Simulation summary

* Cs3Sn2Br9 (space group P3m1): r²SCAN+rVV10 magnetic moment 0.00 μB/atom
* PbTiB2O6 (space group #148), (10-14) surface plane: r²SCAN+rVV10 surface energy 0.75 J/m2
* Mg2AlO6P (space group #12): r²SCAN formation energy -2.90 eV/atom
* diamond (111) with mixed Cl/F/H termination (1/3 ML each) under +2% strain: our DFT code (LDA) (remark: counted from the hydrogen-terminated face) added surface stress -2.62 N/m
* U2Pt2In (space group P4/mbm): r²SCAN largest atomic moment 2.17 μB, magnetisation 0.00 T, size of the spin polarisation at Fermi level 0.0 %, lead of parallel spins over the best other order -24 meV per magnetic atom
* Y5Pd2Pb (space group I4/mcm): r²SCAN volume 26.2 Å³/atom
* copper nickel oxide (CuNiO3) (space group #148): r²SCAN formation energy -0.84 eV/atom
* ZrAu5Al2 (space group P4/mmm), (111) surface: r²SCAN surface energy 0.98 J/m2
* gamma-Nb4N3: r²SCAN magnetic moment 0.00 μB/atom
* KVO3 (space group Pbcm): r²SCAN depth of the self-trapped electron's level 1.68 eV, electron self-trapping energy 0.69 eV, depth of the level of an electron self-trapped on V 1.68 eV
* beryllium-doped GaAs with a dopant concentration of 10^19 cm⁻³, grown at 600 °C and anion share 0.5: VASP (PBEsol with hybrid band edges) log10 of the holes per cm³ 19.00, acceptor level 0.0202 eV, supersaturation -0.196 eV
* cesium zirconium telluride (CsZrTe2) (space group #166), (10-14) surface plane: r²SCAN+rVV10 surface energy 0.28 J/m2
* Pt4Pb2Si (space group I4/mmm): r²SCAN formation energy -0.45 eV/atom
* Ba-La-Ga compound BaLa3Ga6 (space group #38): r²SCAN, with faces that a learned potential relaxed and DFT didn't formation energy of a 5 nm particle, from slabs that a learned potential relaxed and DFT didn't -0.516 eV per atom
* cesium calcium nickel arsenide (CsCaNi4As4) (space group #123): PBE volume 20.2 Å³/atom
* SnSe, doped with 10^18.9 cm⁻³ Li, grown at 450 °C with anion share 1: VASP (PBEsol with hybrid band edges) log10 of the holes per cm³ 19.04, log10 of the compensating charge per cm³ 14.34, log10 of the solubility per cm³ 19.62, supersaturation -0.194 eV
* CsCl-type AgLa, (221) surface plane: r²SCAN work function 2.76 eV
* NdTmSiO5 (space group P21/c): r²SCAN density 6.83 g/cm³, energy above competing phases 52 meV/atom
* CuScO2:Mg (N_Mg = 10^19.5 cm⁻³, T_growth = 1100 °C, anion share = 0.7, Cu share = 0.5): HSE06 defect energies in mass-action equilibrium supersaturation -0.266 eV
* sodium silver chromium oxide (NaAgCrO5) (space group #15): r²SCAN+U volume 13.2 Å³/atom
* H|Si2|Cl at −2.8% strain with 12×10¹² electrons per cm²: Quantum ESPRESSO (PBE, charged gate) Stark shift of the gap -28 meV, capacitance-equivalent thickness 1.65 nm
* MgBeC (space group P4/nmm): r²SCAN bulk modulus 145 GPa
* TiNb4Sb4 (space group I4/m): LDA volume 20.2 Å³/atom
* Si: the Si(001) surface with 2 F added, structure 9bbb54: our DFT code (PBEsol) energy from the start -0.41 eV
* GaN: GaN with 1 C added and 2 N removed, in charge state −1, structure 9bb07c: r²SCAN energy from the start -5.00 eV
* Hf5Pt4Sb (space group Pmmn), (001) surface: r²SCAN+rVV10 surface energy 0.49 J/m2
* zinc beryllium oxide (ZnBe2O3) (space group #36): G0W0 from r²SCAN least direct gap by G0W0 from r2SCAN 6.87 eV, excess of the least direct gap over the band gap by G0W0 from r2SCAN 0.12 eV
* wurtzite-stannite SnHgAg2S4: HSE06 theoretical least direct gap 1.03 eV [measured: band gap = 1.32 eV (wurtzite-stannite)]
* TiN(001) surface structure no. 322842 (added atoms: 1 N, 1 O, 2 H): our DFT code (PBEsol) energy from the start -4.51 eV
* NH-bridged Si dimer with F on the left atom and Cl on the right at a strain of +1%: r²SCAN ΔSCF with a full core hole Si 2p shift of the right atom 1.40 eV
* Ag2SiSe3 (space group P1): HSE06 theoretical least direct gap 2.33 eV
* Na-Hf-Tc-Au compound NaHf4Tc3Au2 (space group #123): r²SCAN magnetic moment 0.00 μB/atom